With r2SCAN + spin-orbit coupling, we obtain for monoclinic RuPS [P2_1/c, #14] (remark: The undoped crystal's own electrons and holes change the coefficient by 10 μV/K or more up to 10¹⁸ per cm³ at 600 K and up to 10¹⁹ at 900 K, and the second set's often at heavier doping and lower temperature too. Those values hang on the gap, and on giving electrons and holes the same relaxation time. r2SCAN usually makes a gap too narrow. HSE06 gives these bands a gap of 1.23 eV) an intrinsic electron or hole concentration at 600 K of 2.6e+17 per cm³ and an intrinsic electron or hole concentration at 900 K of 5.3e+18 per cm³.